formula	symmetry	case	theory	minimum first-shell coordination distance d_min of Zr [angstrom]	maximum distance from Zr to its first-shell neighbors [angstrom]
Ba2ZrFeO6	Fm-3m	at 6 GPa	PBE	2.089	2.089
Zr2WMoN4	Cm	-	r2SCAN	2.240	2.324
ordered Hf0.5Zr0.5O2	No. 14	-	PBEsol	2.094	2.102
Zr2As3PS12	No. 6	-	PBE	2.590	2.924